We ran DFT-r2SCAN on a Ga atom (bonded to 4 O; 3.65 Å from the defect) at an O vacancy (charge 0; the missing O was bonded to 2 Ga and 1 Zn; nearest metals Ga at 1.2 Å, Ga at 1.6 Å, Zn at 2.5 Å, Ga at 3.1 Å and Ga at 3.3 Å) in amorphous Ga-Zn oxide (Ga:Zn = 5:1) (remark: such values missed their lab check; a learned potential made the glass) and found that its C_Q(⁷¹Ga) is -22.3 MHz and its η (EFG) is 0.69.
When a Ga atom (with a share of the trapped electrons; neighbours O at 1.89, 1.90 and 1.92 Å; nearest metal In at 2.66 Å; 1.52 Å from the defect) at an O vacancy (charge 0; the missing O was bonded to 1 In and 2 Ga; nearest metals Ga at 1.5 Å, In at 1.8 Å, Ga at 2.3 Å, Ga at 3.2 Å and Ga at 3.4 Å) in non-crystalline In-Ga oxide of metal composition In:Ga = 1:5 is calculated with DFT-r2SCAN (remark: such values missed their lab check; a learned potential made the glass), the C_Q(⁷¹Ga) is 21.9 MHz and the η (EFG) is 0.71.
We ran DFT-r2SCAN on a Ga atom (with a share of the trapped electrons; neighbours O at 1.91, 1.91 and 1.94 Å; nearest metal Ga at 2.45 Å; 1.66 Å from the defect) at an O vacancy holding one H (charge -1; as H on metal; the missing O was bonded to 3 Ga; nearest metals Ga at 1.5 Å, Ga at 1.7 Å, Ga at 2.0 Å, Ga at 3.1 Å and Ga at 3.3 Å) in a-Ga₂O₃ (remark: such values missed their lab check; a learned potential made the glass; metals trap two of the electrons) and found that its C_Q(⁷¹Ga) is -23.7 MHz and its η (EFG) is 0.50.
When a Ga atom (bonded to 4 O; 3.16 Å from the defect) at an O vacancy (charge 0; the missing O was bonded to 2 Ga; nearest metals Ga at 1.7 Å, Ga at 1.7 Å, Zn at 2.7 Å, Ga at 2.9 Å and Zn at 3.1 Å) in amorphous In-Ga-Zn-O (In:Ga:Zn = 1:4:1) is calculated with HSE06 on r2SCAN geometries (remark: such values missed their lab check; a learned potential made the glass), the C_Q(⁷¹Ga) is -23.0 MHz.
We ran DFT-r2SCAN on a Ga atom (bonded to 4 O; 3.99 Å from the defect) at an O vacancy holding one H (charge +1; as H on metal; the missing O was bonded to 3 Ga; nearest metals Ga at 1.6 Å, Ga at 2.2 Å, Ga at 2.7 Å, Zn at 3.2 Å and Ga at 3.5 Å) in non-crystalline Ga-Zn oxide of metal composition Ga:Zn = 2:1 (remark: such values missed their lab check; a learned potential made the glass) and found that its C_Q(⁷¹Ga) is 23.7 MHz and its η (EFG) is 0.89.